clean (100) surface of TiN, inhibitor layer of HCOOH (bound by HCOOH → CHO2* + ½ H2), lateral cell area 1.78 nm², 0.6 molecules per square nanometre
functional: r2SCAN+rVV10
remark: its electronic state is in doubt
average O-Ti bond length to the surface: 2.10 angstrom
average Bader charge on each molecule's largest adsorbed fragment: -0.77 e
μ_cell(inhibited) − μ_cell(uninhibited), positive for the positive end outward: -0.18 e Å